Computed values

According to r2SCAN, Pt2AuZn7 (P3m1) has an electronic DOS in a window of about ±0.2 eV centered on the Fermi energy of 0.281 states/eV per atom.
At the HSE06 level, the (11-20) face of BaMgPdAl (R3m) (8.9 Å thin film) shows an electronic DOS in a window of about ±0.2 eV centered on the Fermi energy of 0.635 states/eV per atom.
At the PBEsol level, the (100) face of ScAuAg (P4/nmm) (3.5 Å thin film) shows an electronic DOS in a window of about ±0.2 eV centered on the Fermi energy of 0.875 states/eV per atom.
According to PBEsol, the (111) surface of Fe2Rh6B (Fm-3m) (17.9 Å film) has an electronic DOS in a window of about ±0.2 eV centered on the Fermi energy of 0.780 states/eV per atom, an electron spin polarization in an energy window around E_F of 2.74 % and a max. atomic spin moment m_s of 3.305 μ_B.
At the HSE06 level, the (001) surface of Fe4Al3 (I4/mmm) (9.8 Å film) shows an electronic DOS in a window of about ±0.2 eV centered on the Fermi energy of 0.277 states/eV per atom and a max. atomic spin moment m_s of 2.897 μ_B.
According to vdW-DF, La5Cu4Zn (P4/mmm) has an electronic DOS in a window of about ±0.2 eV centered on the Fermi energy of 1.052 states/eV per atom.
According to r2SCAN-L, IrAg2CuAl4 (P3m1) has an electronic DOS in a window of about ±0.2 eV centered on the Fermi energy of 0.237 states/eV per atom.
At the r2SCAN+D3(BJ) level, the (100) surface of Y3Ge2 (P4/mbm) (11.3 Å film) shows an electronic DOS in a window of about ±0.2 eV centered on the Fermi energy of 0.917 states/eV per atom.
At the HSE06 level, the (110) face of La3IrPt (C2/m) (8.2 Å thin film) shows an electronic DOS in a window of about ±0.2 eV centered on the Fermi energy of 0.686 states/eV per atom.
According to LDA, MgRh2Zn2 (P4/mbm) has an electronic DOS in a window of about ±0.2 eV centered on the Fermi energy of 0.347 states/eV per atom.
At the BLYP level, a (001)-oriented slab of La3RhSe2 (film thickness ~9 Å, plane indexed on the ordered lattice, S replacing the outermost Se atoms) shows an electronic DOS in a window of about ±0.2 eV centered on the Fermi energy of 1.182 states/eV per atom.
At the r2SCAN level, Ta2WMoC4 (P3m1) shows an electronic DOS in a window of about ±0.2 eV centered on the Fermi energy of 0.396 states/eV per atom.